Simulation summary

ZrTi2C3 (space group I4/mmm), (110) facet, slab thickness = 4.4 Å | BEEF-vdW (remark: doubtful: it includes the strain energy of another functional's geometry) | surface energy 1.7 J/m²